DFT results

NaF (100) deposited on La2SiO5 (010) was studied in r2SCAN+rVV10, where its separation work equals 0.582 J/m2, its shortest nearest-neighbour distance across the interface equals 2.18 Å and its interface dipole potential equals -1.05 eV. Within r2SCAN+rVV10, W (110) bonded to WC-ended W2C (110) (ζ-Fe2N structure) is found to have an ideal work of separation (W_sep) of 5.15 J/m2, an interfacial work of adhesion (bounded above by 2γ of the metal) of 5.15 J/m2, an angle of contact of 71.5 degrees and a metal–substrate distance of 1.50 Å. BaHBr (001) deposited on InVO4 (112) was studied in r2SCAN+rVV10, where its separation work equals 0.523 J/m2, its shortest nearest-neighbour distance across the interface equals 2.50 Å and its interface dipole potential equals -1.49 eV. InP (110) deposited on BeSe (110) was studied in r2SCAN+rVV10, where its separation work equals 0.337 J/m2, its shortest nearest-neighbour distance across the interface equals 2.19 Å and its interface dipole potential equals 0.0439 eV. Within r2SCAN+rVV10, R-3m PdCoO2(01-12) on P63mc ZnO(10-10) (remark: this method failed a lab check: work of separation) is found to have a separation work of 1.44 J/m2. Within r2SCAN+rVV10, MgGeN2 (010) deposited on AlInN2 (100) [wurtzite (11-20)], fit 3 is found to have a separation work of 3.93 J/m2, a shortest nearest-neighbour distance across the interface of 1.90 Å and an interface dipole potential of -0.712 eV. Within r2SCAN+rVV10 with HSE06 band edges, SiGe (110)/LiF (100) is found to have a barrier height for holes going from SiGe to LiF of 6.15 eV and a barrier height for electrons going from LiF to SiGe of -4.69 eV. Within r2SCAN+rVV10, TiSe2 (0001) deposited on BeTe (100) (remark: this method failed a lab check: work of separation) is found to have a separation work of 0.411 J/m2. Au (111) deposited on InSe (0001) (P-6m2), fit 2 was studied in r2SCAN+rVV10, where its shortest nearest-neighbour distance across the interface equals 2.80 Å and its interface dipole potential equals 0.584 eV. Within r2SCAN+rVV10 with HSE06 band edges, KNbO3 (010)/cubic SrZrO3 (110), fit 2 is found to have a barrier height for holes going from KNbO3 to SrZrO3 of -0.0690 eV and a barrier height for electrons going from SrZrO3 to KNbO3 of -1.63 eV. CdO (100)/Ca2GeO4 (100) was studied in r2SCAN+rVV10 with HSE06 band edges, where its barrier height for holes going from CdO to Ca2GeO4 equals 1.39 eV and its barrier height for electrons going from Ca2GeO4 to CdO equals -3.19 eV. Nb3N2 (Pbcn) was studied in r2SCAN+rVV10, where its calculated electronic band gap equals 0.0 eV. Within r²SCAN, the interface between ZrGe2 and In2AsP (110) is found to have an interfacial energy of 0.574 J/m2. Within r²SCAN, Zn5Si2O8(O2) (P42/ncm) is found to have a net spin moment of 0.0 μB/atom. the Ti3O (0001)/GaSb (110) contact, fit 3 was studied in r2SCAN+rVV10 with HSE06 band edges (remark: this method failed a lab check: a barrier's change between two metals on one substrate), where its Schottky barrier height for electrons equals 0.247 eV and its Schottky barrier height for holes equals 0.368 eV. Within r²SCAN, Ta3CoB5 (P-62c) is found to have a modulus of rigidity of 212 GPa and a modulus of elasticity in tension of 517 GPa.